[GAM] Zr2N2O (I4/mmm): theoretical bandgap = 1.69 eV
[HSE06] NbCs2FrO4 (I-42m): theoretical bandgap = 4.62 eV
[rev-vdW-DF2] CuIr2Nb, (100)-oriented slab, film thickness ca. 8 Å, Miller indices {110} in the underlying tetragonal lattice, Pd substitution at the outermost Cu positions: theoretical bandgap = 0.00 eV
[r²SCAN] (110)-oriented IrKCs2F6 surface (Fm-3m), 9.6 Å thick film: theoretical bandgap = 2.50 eV
[HSE12s] MgNiSi (Pnma), (010) surface, 4.0 Å film: theoretical bandgap = 0.00 eV
[HSE06] Cr3B2 (P4/mbm): theoretical bandgap = 0.00 eV [expt.: Cr3B2 (phase not stated): band gap = 0 eV (metallic, no gap)]
[HSE06] Pt4Ag (I4/m), (100) surface, 9.4 Å film: theoretical bandgap = 0.00 eV
[HSE06] (10-10)-oriented In3P2As surface (P63mc), 7.3 Å thick film: theoretical bandgap = 1.71 eV